SnO$_2$ in non-crystalline form, reaction Sn-O + H2O → Sn-OH + H-O of one molecule with one Sn-O bond, at the TS of a reactive Sn–O bond of 1.97 Å, one chosen for a low product, attacked Sn bound to 5 O, leaving O bound to 2 Sn, angle 142° to the bond by r²SCAN+rVV10 (remark: a learned potential made the glass; other bonds change too; the attacked bond doesn't fully break) → net Bader charge of the tin atom under attack 2.52 e, Bader effective charge of the departing O atom -1.26 e, partial charge (Bader) on the molecule's O -1.30 e, q$_{Bader}$(transferred H) 0.64 e